{"formula": "Ge(100)-(2×1), with one SH and one H on each dimer, and every SH on the same side of the row", "case": "band of the Mo-S stretch of S bonded to Ge and Mo (one mode per cell) at the reacting site after the step S-H* + MoO2Cl2 → S-MoO2Cl* + HCl, 1.3 nm² cell", "xc": "DFT (PBEsol)", "remark": "not checked against measurements; the product may have lower forms; rough, from few k-points", "IR band intensity per simulation cell (sum over both field directions parallel to the surface) [km/mol]": 180}